Computed values

crystal  case  functional  remark  ε_vert(+1→0) − EV(Si) [eV]  relaxation energy after the vertical transition from charge +1 to 0 [eV]  ε_vert(0→+1) − EV(Si) [eV]  relaxation energy after the vertical transition from charge 0 to +1 [eV]  configuration-coordinate difference ΔQ between the +1 and 0 charge states [amu^½ Å]
Si dangling bond (backed by two Si and one O) near the interface of SiO2 on Si(001) under 1.5% biaxial compression  located in Si, interface 2 at a distance of 0.8 Å  HSE06  one site in one model; this method failed its lab check  0.75  0.28  0.00  0.47  3.2